According to PET-OMAD-S (machine-learned potential), La4RuAu3 (Pmm2) (remark: doubtful: it relaxed to a cell whose proportions differ from the given one's by over 8%) has a volume per atom of 25.6 Å^3/atom.

At the DFT-PBEsol level, BeZnS2 (Pna21) shows a K0 of 87 GPa.

According to DFT (r2SCAN), the neutral V(Sr) defect in SrPdIn (P6̄m2) (36-atom supercell) has a DOS near EF (about ±0.4 eV) of 0.588 states/eV per atom.

At the HSEsol level, Au₂Ag₇ (P6̄2m) shows a DOS near EF (about ±0.4 eV) of 0.231 states/eV per atom.